First-principles data

Q: What does hybrid DFT (HSE06) give for a sheet of MoWSe4?
A: The E_vac − E_VBM is 5.61 eV.

Q: What does PBE+D2 give for neutral Zn on the Cd site (site 2 of 2) in Cd₂Zn₃S₄Se (Cm, No. 8) (30-atom cell, from the pure elements) (remark: doubtful: it includes the strain energy of another functional's geometry)?
A: The energy of formation is -0.46 eV.

Task: estimate the DFT-PBEsol result for a (11-20) slab of Cd₂MgSeTe₂ (P3m1, No. 156) (4.5 Å film).
Answer: E_vac − E_VBM 5.75 eV

Q: What does DFT (LDA) give for Sb substituting for Sn (site 2 of 2) in SnGe4 (Cm) (1 in 6)?
A: The density of electronic states g(E) within roughly 0.4 eV on either side of the Fermi level is 0.135 states/eV per atom.